Computed values

C11H8BrN3O (space group P-1); r²SCAN+rVV10 shifted to the HSE06 gap; refractive index at long wavelengths 1.88; electronic permittivity 3.54; refractive index at 589 nm 1.96; birefringence at long wavelengths 0.600; birefringence at 589 nm 0.721; Abbe number 13